DFT results

Calculations on Si on the Te site (site 2 of 4) in GeBi4Te7 (P-3m1) (1-in-21 replacement) with HSE (remark: doubtful: it includes the strain energy of another functional's geometry) yield a substitution energy of 2.75 eV. Calculations on a Zr6Ti12O(11-20) slab (R-3m) (d_slab = 9.0 Å) with GGA-PBEsol yield a surface energy of 1.95 J/m2. With HSE, we obtain for Co3Ga2Sn2 (C2/m) a calculated band gap of 0.00 eV. With r²SCAN, we obtain for a V9W(010) slab (P21/m) (d_slab = 8.4 Å) a mean distance to the nearest neighbour of 2.472 Å, a distance between the film's outermost nuclei of 6.266 Å and a shortest distance between two atoms of 2.450 Å. With HSE, we obtain for a neutral O vacancy (6-fold site) in MgCuO2 (Cmme) (32-atom cell) a density of states within about 0.4 eV of the Fermi level of 0.172 states/eV per atom. Calculations on S substituting for C (site 3 of 3) in Ti8C5 (R-3m) (1 in 10) with GGA-PBEsol (remark: doubtful: the average over energy may be far from the value at the Fermi level itself, and can even change the other way) yield a density of states within about 0.4 eV of the Fermi level of 0.500 states/eV per atom. With SevenNet-l3i5 (machine-learned potential), we obtain for HfTi4C2N3 (I4mm) a volume of 10.3 Å³/atom. With PBEsol+SOC, we obtain for a MnFe(10-10) slab (P-3m1) (d_slab = 4.2 Å) (remark: doubtful) a work function of 4.77 eV. Calculations on Se on the Ta site in 1T-TaS2 (1-in-9 replacement) with HSE06+D3(BJ) yield a density of states within about 0.4 eV of the Fermi level of 0.267 states/eV per atom. With rMS-RPBEl, we obtain for a La3AuGa2(110) slab (P4/mmm) (d_slab = 10.6 Å) (remark: doubtful: it includes the strain energy of another functional's geometry) a surface energy of 0.73 J/m2. With GGA-PBEsol, we obtain for a neutral Ga antisite on the Te site in CuGa2Te4 (I-42m) (relative to the pure elements, supercell of 35 atoms) a defect formation energy of 1.03 eV. Calculations on YbAl2Ge2 (P-3m1) with r²SCAN+SOC yield a density of states within about 0.4 eV of the Fermi level of 2.076 states/eV per atom.